DFT results

MoPt2(001) slab (space group Immm), 8.4 Å slab | DFT (PBE) | surface energy γ 2.2 J m⁻²
Pb2SnCd2S5(11-20) slab (space group R3m), 6.0 Å slab | DFT-LDA (remark: doubtful: it includes the strain energy of another functional's geometry) | surface energy γ 0.6 J m⁻²
SrPtAs(11-20) slab (space group P63/mmc), 4.2 Å slab | PET-OMAD-S (machine-learned potential) | surface energy γ 0.8 J m⁻²
MgSiO3(100) slab (space group C2/m), 12.6 Å slab | DFT (PBE) | surface energy γ 0.1 J m⁻²
β-Ge3N4(0001) slab, 4.7 Å slab | DFT (PBE) | surface energy γ 2.0 J m⁻²
InGaN2(010) slab (space group R-3m), 7.9 Å slab | DFT (PBEsol) (remark: doubtful: it includes the strain energy of another functional's geometry) | surface energy γ 1.7 J m⁻²
Co2Cu(001) slab (space group P2/m), 12.1 Å slab | MEAM (force field) | surface energy γ 1.5 J m⁻²
Cd3ZnSSe3(010) slab (space group Cm), 6.2 Å slab | PET-OMat-S (machine-learned potential) | surface energy γ 0.2 J m⁻²
PtAu (space group P-6m2), (11-20) surface, 8.3 Å film | MACE-MPA-0 (machine-learned potential) | surface energy γ 1.3 J m⁻²
MoRu(11-20) slab (space group P-6m2), 5.5 Å slab | DFT-LDA (remark: doubtful: it includes the strain energy of another functional's geometry) | surface energy γ 3.2 J m⁻²
Cd4S3Se(11-20) slab (space group P3m1), 6.4 Å slab | PET-OMAD-S (machine-learned potential) | surface energy γ 0.4 J m⁻²
Ba2IrO4(001) slab (space group I4/mmm), 6.5 Å slab | DFT (r2SCAN) (remark: doubtful: it includes the strain energy of another functional's geometry) | surface energy γ 0.4 J m⁻²
Heusler MnRh2Ge (space group Fm-3m), (110) surface, 8.5 Å film | DFT (PBEsol) | surface energy γ 1.6 J m⁻²
Zr3Cd(111) slab (space group Pm-3m), 7.6 Å slab | PET-OMat-S (machine-learned potential) | surface energy γ 1.4 J m⁻²
AuCu4Al5(010) slab (space group Cm), 8.2 Å slab | PET-OMat-S (machine-learned potential) | surface energy γ 1.1 J m⁻²
WMo4C5(010) slab (space group Amm2), 7.2 Å slab | MACE-MPA-0 (machine-learned potential) | surface energy γ 3.3 J m⁻²
Nb2AsP(010) slab (space group Imm2), 5.1 Å slab | DFT (PBE) (remark: doubtful: it includes the strain energy of another functional's geometry) | surface energy γ 2.5 J m⁻²
diaspore (HAlO2) (space group Pnma), (010) facet, 4.3 Å slab | MACE-MPA-0 (machine-learned potential) | surface energy γ 1.4 J m⁻²; vs lab value: HAlO2 (boehmite, Cmcm): mean surface energy 0.5 J/m² (surface enthalpy)
MnZn(110) slab (space group Pm-3m), 10.4 Å slab | DFT-LDA (remark: doubtful: it includes the strain energy of another functional's geometry) | surface energy γ 2.2 J m⁻²
ZnGaAl (space group R-3m), (0001) surface, 6.9 Å film | DFT (PBEsol) | surface energy γ 0.7 J m⁻²
Cu2O (space group Pn-3m), (111) surface, 7.3 Å film | PBE+D3 (remark: doubtful: it includes the strain energy of another functional's geometry) | surface energy γ 1.1 J m⁻²
InGa2Al2Sb5(11-20) slab (space group R3m), 6.6 Å slab | DFT (PBEsol) | surface energy γ 0.6 J m⁻²
K4PtNiH4(110) slab (space group P4/mmm), 11.4 Å slab | DFT (PBEsol) | surface energy γ 0.2 J m⁻²
NaLiCl2(110) slab (space group P4/mmm), 13.4 Å slab | PET-OMAD-S+D3(BJ) (machine-learned potential) | surface energy γ 0.3 J m⁻²
Cu2GeTe3(100) slab (space group Imm2), 8.5 Å slab | SevenNet-0 (machine-learned potential) | surface energy γ 0.2 J m⁻²
YSc3In2N6 (space group C2/m), (100) surface, 9.8 Å film | PET-OMat-S (machine-learned potential) | surface energy γ 1.9 J m⁻²
FePtSi2(001) slab (space group P21), 4.7 Å slab | DFT (PBE) (remark: doubtful) | surface energy γ 1.0 J m⁻²
Pb3CdS4(11-20) slab (space group R-3m), 4.1 Å slab | PET-OMat-S (machine-learned potential) | surface energy γ 0.1 J m⁻²
TaNbN2 (space group P-6m2), (11-20) surface, 4.4 Å film | DFT (PBE) (remark: doubtful: it includes the strain energy of another functional's geometry) | surface energy γ 3.1 J m⁻²
Ag(0001) slab (space group R-3m), 4.7 Å slab | SCC-DFTB (tight binding) | surface energy γ 1.0 J m⁻²; vs lab value: Ag (Fm-3m): mean surface energy 1.14 J/m² (crystal-vapor)
Ca2ZnN2 (space group I4/mmm), (100) surface, 8.9 Å film | DFT (r2SCAN) (remark: doubtful: it includes the strain energy of another functional's geometry) | surface energy γ 1.5 J m⁻²
Fe2P-type Pt2Ge(10-10) slab, 5.9 Å slab | SevenNet-l3i5 (machine-learned potential) | surface energy γ 1.1 J m⁻²